{"formula": "Y₂Cu₂O₅", "sg": "P4₂/m", "xc": "r2SCAN meta-GGA", "lowest zone-centre optic mode frequency (negative when imaginary) [cm^-1]": 103.7}
{"formula": "In₂B₃N₅", "sg": "I4̄m2", "xc": "DFT (PBEsol)", "lowest zone-centre optic mode frequency (negative when imaginary) [cm^-1]": 35.80}
{"formula": "AsCl₃ (arsenic trichloride)", "sg": "R3̄", "case": "pressure: 6 GPa", "xc": "DFT-LDA", "remark": "doubtful: it relaxed to a cell whose proportions differ from the given one's by over 8%", "lowest zone-centre optic mode frequency (negative when imaginary) [cm^-1]": 55.95}
{"formula": "YZn₃Al₂", "sg": "Cmmm", "xc": "PET-OMat-S (machine-learned potential)", "lowest zone-centre optic mode frequency (negative when imaginary) [cm^-1]": 65.34}
{"formula": "ordered Mg₀.₇₅Hg₀.₂₅Se", "sg": "Pmm2", "xc": "DFT (PBEsol)", "lowest zone-centre optic mode frequency (negative when imaginary) [cm^-1]": 29.19}
{"formula": "Ir₃Cu₅", "sg": "P4mm", "xc": "SevenNet-l3i5 (machine-learned potential)", "lowest zone-centre optic mode frequency (negative when imaginary) [cm^-1]": 89.42}
{"formula": "RhCu₄Al₅", "sg": "C2/m", "xc": "DFT (PBEsol)", "lowest zone-centre optic mode frequency (negative when imaginary) [cm^-1]": 97.71}
{"formula": "Rh4Zn3Sb", "sg": "I4/mmm", "xc": "DFT (PBEsol)", "lowest zone-centre optic mode frequency (negative when imaginary) [cm^-1]": 115.0}
{"formula": "Ga₂Al₃NP₄", "sg": "R3m", "xc": "SevenNet-l3i5 (machine-learned potential)", "lowest zone-centre optic mode frequency (negative when imaginary) [cm^-1]": 54.63}
{"formula": "Hf3Zr2TiCu6", "sg": "Cmm2", "xc": "PET-MAD-S 1.6 (machine-learned potential)", "lowest zone-centre optic mode frequency (negative when imaginary) [cm^-1]": 35.55}
{"formula": "Mn₂Ni₂Au", "sg": "P4/mbm", "xc": "SevenNet-l3i5 (machine-learned potential)", "remark": "doubtful: it relaxed to a cell whose proportions differ from the given one's by over 8%", "lowest zone-centre optic mode frequency (negative when imaginary) [cm^-1]": -59.34}
{"formula": "Sr₂Hg₃ZnGa₄", "sg": "P4̄m2", "xc": "r2SCAN meta-GGA", "lowest zone-centre optic mode frequency (negative when imaginary) [cm^-1]": 24.19}
{"formula": "Pt₃Al₅", "sg": "Cmmm", "xc": "SevenNet-l3i5 (machine-learned potential)", "lowest zone-centre optic mode frequency (negative when imaginary) [cm^-1]": 33.55}
{"formula": "ScIn₂AlN₄", "sg": "P4/mmm", "xc": "SevenNet-l3i5 (machine-learned potential)", "lowest zone-centre optic mode frequency (negative when imaginary) [cm^-1]": -272.2}
{"formula": "Mn2O3", "sg": "Ia-3", "xc": "r2SCAN meta-GGA", "lowest zone-centre optic mode frequency (negative when imaginary) [cm^-1]": -42.32}
{"formula": "BaYCuTe2Se", "sg": "Cmc21", "xc": "PET-OMat-S (machine-learned potential)", "lowest zone-centre optic mode frequency (negative when imaginary) [cm^-1]": 33.02}
{"formula": "CoIn₂", "sg": "Fm3̄m", "xc": "HSE06 hybrid DFT", "remark": "doubtful: a missing or small moment may come from starting with too little spin, or none", "lowest zone-centre optic mode frequency (negative when imaginary) [cm^-1]": 148.9}
{"formula": "PtAuF4", "sg": "C2/m", "xc": "SevenNet-0 (machine-learned potential)", "lowest zone-centre optic mode frequency (negative when imaginary) [cm^-1]": 59.59}
{"formula": "BeHg₃STe₃", "sg": "R3m", "xc": "SevenNet-0 (machine-learned potential)", "lowest zone-centre optic mode frequency (negative when imaginary) [cm^-1]": 15.84}
{"formula": "Cu5Pt3", "sg": "P4/mmm", "xc": "EAM (force field)", "lowest zone-centre optic mode frequency (negative when imaginary) [cm^-1]": 62.24}
{"formula": "CaCdOS", "sg": "P6₃mc", "xc": "PBEsol+D3(BJ)", "lowest zone-centre optic mode frequency (negative when imaginary) [cm^-1]": 49.95}
{"formula": "GaAl₄N₂As₃", "sg": "I4̄m2", "xc": "SG4", "lowest zone-centre optic mode frequency (negative when imaginary) [cm^-1]": 58.86}
{"formula": "Au₇Pt", "sg": "I4/mmm", "xc": "EAM (force field)", "lowest zone-centre optic mode frequency (negative when imaginary) [cm^-1]": 53.40}
{"formula": "Mo₂S₂SeTe", "sg": "P3m1", "case": "(0001) in-plane biaxial strain of -1%", "xc": "r²SCAN+D3(BJ)", "lowest zone-centre optic mode frequency (negative when imaginary) [cm^-1]": 29.18}